- NNb (space group Fm-3m, cubic), strained along the (111) plane normal, no lateral cell relaxation: DFT-PBEsol (remark: not checked against measurements; in r2SCAN the structure is unstable, or nearly so, even before it's strained; another distortion may set in much earlier; earlier instabilities weren't tested) uniaxial-strain ideal strength σ_ideal at the first Cauchy stress maximum 85.6 GPa, ε_eng at peak tensile stress 54 %